Se on O's site in bixbyite In2O3 (Ia-3) (charge +1, spin 1/2, about C1 symmetry, nucleus: O with 4 In at 2.22 to 2.49 Å and 1 Se at 2.36 Å, 2.36 Å from the atom with the most spin) was studied in HSE06 hybrid DFT (remark: this charge is never the stable one), where its principal ¹⁷O hyperfine value (smallest in size) equals -55.8 MHz, its principal ¹⁷O hyperfine value (middle in size) equals -56.2 MHz, its principal ¹⁷O hyperfine value (largest in size) equals -229 MHz and its core-polarization part of the isotropic ¹⁷O hyperfine coupling equals 50.4 MHz.
A defect pair of Ge substituting for Zr and Ge substituting for Zr in monoclinic ZrO₂ (P2₁/c) (charge +1, spin 1/2, about Ci symmetry, nucleus: O with 3 Zr at 2.09 to 2.19 Å, 2.5 Å from the atom with the most spin, mean of 2 alike) was studied in HSE06 hybrid DFT, where its principal ¹⁷O hyperfine value (smallest in size) equals -2.16 MHz, its principal ¹⁷O hyperfine value (middle in size) equals -2.37 MHz, its principal ¹⁷O hyperfine value (largest in size) equals -10.6 MHz and its core-polarization part of the isotropic ¹⁷O hyperfine coupling equals 2.07 MHz.